Compound & Space group & Case & Method & Remark & κ$_{lat}$(200 K) [W/mK] & κ$_{lat}$(400 K) [W/mK] & κ$_{lat}$(600 K) [W/mK] \\
\hline
zinc-blende gallium arsenide & F$\bar{4}$3m & arsenic vacancies, q = +3, defect density 1×10²⁰ cm⁻³, without phonon-carrier scattering & HSE06 (partly with r²SCAN force constants) + T-matrix and Boltzmann transport & the same calculation in r2SCAN missed its lab check on dopants that give free carriers; the defect's scattering is probably a little low; a lower structure may have been missed; this charge state may not be the stable one & 21.7 & 14.0 & 10.6 \\